Computed values

Q: What does r2SCAN give for the (0001) surface of HoAu3Al7 (space group R-3c) (ending in Ho over 3 Al)?
A: The E<sub>vac</sub> − E<sub>F</sub> is 3.67 eV.